Within DFT (r2SCAN), trigonal NbMo3C2N2 (P3m1) is found to have a volume per atom of 10.4 Å³ per atom.

CuPt-ordered InGaSb2 (R3m) (at 1 GPa) was studied in DFT (r2SCAN), where its volume per atom equals 31.4 Å³ per atom.

Within PET-OMat-S+D3(BJ) (machine-learned potential), tetragonal Pb2Zn3P2O2 (I4/mmm) (-1.2% uniaxial strain along [100]) is found to have a volume per atom of 16.5 Å³ per atom.

CaRu2TiO6 (R32) was studied in MACE-MPA-0 (machine-learned potential), where its volume per atom equals 11.1 Å³ per atom.